Calculated properties

oxygen vacancy near the interface between HfO2 and Ga-terminated GaAs(001), 4.4 Å into the amorphous HfO2 from interface 2, the lower cation-terminated (001) face of GaAs against HfO2, at a site bonded to 3 Hf by HSE (remark: one site in one model) -> total spin magnetization in charge state +1 1 Bohr magnetons, R_min(Hf-Hf) across the vacancy (charge +1) 3.29 angstrom, largest Hirshfeld atomic magnetic moment, on Hf, in charge state +1 0.29 Bohr magnetons
W on Si's site near the interface of SiO2 on Si(001) (model 3), 4-coordinated site (all O) in amorphous SiO2, 1.4 Å away from interface 2 by HSE (remark: one site in one model) -> total spin magnetization in charge state +2 0.00 Bohr magnetons, W–O bond length, the shortest bond of the W atom, in charge state +2 1.759 angstrom, IAO-based partial atomic charge on W at total charge +2 1.99 e, largest Hirshfeld atomic magnetic moment, on W, in charge state +2 0.32 Bohr magnetons
C dangling bond (backed by three C, a C on a Si site of the top layer) with Sb in place of the C near the interface of SiO2 on the polar faces of 4H-SiC (model 4), 1.1 Å into the 4H-SiC from its (0001) silicon-face interface with SiO2 (interface 1) by HSE (remark: one site in one model) -> total spin magnetization in charge state +1 1 Bohr magnetons, Sb–C bond length, the shortest bond of the Sb atom, in charge state +1 2.093 angstrom, IAO-based partial atomic charge on Sb at total charge +1 1.24 e, largest Hirshfeld atomic magnetic moment, on Sb, in charge state +1 0.50 Bohr magnetons
N vacancy with added 2 H near the interface of pseudomorphic Al0.25Ga0.75N on GaN(0001), 1.0 Å into the Al0.25Ga0.75N from interface 1, the Ga face, (0001), of GaN against Al0.25Ga0.75N by HSE (remark: one site in one model) -> total spin magnetization in charge state +2 1 Bohr magnetons, largest Hirshfeld atomic magnetic moment, on Ga, in charge state +2 0.24 Bohr magnetons
N on Si's site near the interface of pseudomorphic Si0.75Ge0.25 on Si(001), 2.4 Å into Si from interface 1, 4-fold Si-coordinated site by HSE (remark: one site in one model) -> total spin magnetization in charge state 0 1 Bohr magnetons, N–Si bond length, the shortest bond of the N atom, in charge state 0 1.832 angstrom, IAO-based partial atomic charge on N at total charge 0 -0.96 e, largest Hirshfeld atomic magnetic moment, on Si, in charge state 0 0.48 Bohr magnetons
V_N–H complex near the Si3N4/polar GaN interface, Si3N4/GaN interface #1 (Ga-polar, (0001)), 1.2 Å on the amorphous Si3N4 side by HSE (remark: one site in one model) -> total spin magnetization in charge state +1 1 Bohr magnetons, H–Si bond length, the shortest bond of the H atom, in charge state +1 1.517 angstrom, IAO-based partial atomic charge on H at total charge +1 -0.17 e, largest Hirshfeld atomic magnetic moment, on Si, in charge state +1 0.32 Bohr magnetons
aluminum vacancy (V_Al) in the vicinity of the Al2O3/Al0.25Ga0.75N(0001) interface, 3.4 Å deep in Al0.25Ga0.75N from interface 1, the Ga-polar (0001) face of Al0.25Ga0.75N in contact with Al2O3, 4-fold N coordinated by HSE (remark: one site in one model) -> total spin magnetization in charge state 0 3 Bohr magnetons, R_min(N-N) across the vacancy (charge 0) 3.46 angstrom, largest Hirshfeld atomic magnetic moment, on N, in charge state 0 0.77 Bohr magnetons
defect complex of an oxygen vacancy and an added selenium atom near the a-SiO2/a-InGaZnO4 heterointerface, 1.3 Å from interface 1 on the amorphous InGaZnO4 side by HSE (remark: one site in one model) -> total spin magnetization in charge state 0 0.00 Bohr magnetons, Se–Ga bond length, the shortest bond of the Se atom, in charge state 0 2.476 angstrom, IAO-based partial atomic charge on Se at total charge 0 -0.40 e
V_O–F complex near the Si(001)/Si4O5N2 interface, 1.5 Å from interface 1 on the amorphous Si4O5N2 side by HSE (remark: one site in one model) -> total spin magnetization in charge state +1 0.00 Bohr magnetons, F–Si bond length, the shortest bond of the F atom, in charge state +1 1.756 angstrom, IAO-based partial atomic charge on F at total charge +1 -0.45 e
interstitial oxygen close to the interface between Al2SiO5 and GaN(0001), 1.3 Å into the GaN from interface 2, the N face, (000-1), of GaN against Al2SiO5, bonded to 4 Ga at charge +2, bonded to 3 Ga at charge -2 by HSE (remark: one site in one model) -> total spin magnetization in charge state -2 0.00 Bohr magnetons, O–Ga bond length, the shortest bond of the O atom, in charge state -2 1.852 angstrom, IAO-based partial atomic charge on O at total charge -2 -0.76 e
an As vacancy near the interface of Al2O3 on In0.5Ga0.5As(110), 9.1 Å into the In0.5Ga0.5As from interface 2, the lower (110) face of In0.5Ga0.5As against Al2O3, at a site bonded to 2 Ga + 2 In by HSE (remark: one site in one model) -> total spin magnetization in charge state 0 1 Bohr magnetons, R_min(In-In) across the vacancy (charge 0) 3.04 angstrom, largest Hirshfeld atomic magnetic moment, on Ga, in charge state 0 0.34 Bohr magnetons
interstitial hydrogen near the interface of an Al2O3 layer on As-terminated GaAs(001), 4.4 Å into the amorphous Al2O3 from interface 1, the upper As-terminated (001) face of GaAs against Al2O3, bonded to 1 O at charge +1, bonded to 1 Al at charge -1 by HSE (remark: one site in one model) -> total spin magnetization in charge state +1 0.00 Bohr magnetons, H–O bond length, the shortest bond of the H atom, in charge state +1 0.955 angstrom, IAO-based partial atomic charge on H at total charge +1 0.37 e
amorphous SiO2 (densified) containing one interstitial La atom, total cell charge +1, mean over cells of the lowest-energy site by r²SCAN (remark: the glass is a bond-switching model) -> net magnetic moment (spin) 0.0 Bohr magnetons
interstitial oxygen near the interface between amorphous Al2O3 and the underlying amorphous SiO2, 2.0 Å deep in the amorphous Al2O3 measured from interface #1, number of Al bonds 3 for charge +2 e and 4 for charge -2 e by HSE (remark: one site in one model) -> total spin magnetization in charge state -2 0.00 Bohr magnetons, O–Al bond length, the shortest bond of the O atom, in charge state -2 1.780 angstrom, IAO-based partial atomic charge on O at total charge -2 -0.88 e
near-interface carbon interstitial in Al2O3/4H-SiC(0001), 1.0 Å into the amorphous Al2O3 from interface 1, the Si face, (0001), of 4H-SiC against Al2O3, bonded to 1 O + 1 Si at charge +2, bonded to 1 Al + 1 H + 1 O + 1 Si at charge -2 by HSE (remark: one site in one model; the defect moves or rebonds away from this site) -> total spin magnetization in charge state -2 0.00 Bohr magnetons, C–H bond length, the shortest bond of the C atom, in charge state -2 1.103 angstrom, IAO-based partial atomic charge on C at total charge -2 -0.58 e
Ta on Al's site near the interface of amorphous Al2O3 on amorphous InGa3Zn2O8, 0.1 Å into the amorphous InGa3Zn2O8 from interface 1, at a site bonded to 5 O by HSE (remark: one site in one model) -> total spin magnetization in charge state +2 0.00 Bohr magnetons, Ta–O bond length, the shortest bond of the Ta atom, in charge state +2 1.901 angstrom, IAO-based partial atomic charge on Ta at total charge +2 1.87 e